formula	symmetry	theory	remark	alloy formation enthalpy from the I-4m2 parent compounds SrRhIrGe2 and SrCoIrGe2 [meV atom⁻¹]
CoGe6Ir3Rh2Sr3	#22	MS-PBEl	doubtful: it includes the strain energy of another functional's geometry	-1.759